DFT results

DFT-r2SCAN run on amorphous InGaZnO4 generated with a cooling rate of 3 K/ps, In atom (bonded to 6 O; 2.83 Å from the defect) at interstitial H (charge +1; as a hydroxyl; nearest metals Ga at 2.3 Å, Ga at 2.6 Å, In at 2.8 Å, In at 3.1 Å and In at 3.1 Å) (remark: such values missed their lab check, which had only other elements; a learned potential made the glass) finished: ¹¹⁵In nuclear quadrupole coupling constant (C_Q) = -273 MHz, η (EFG) = 0.42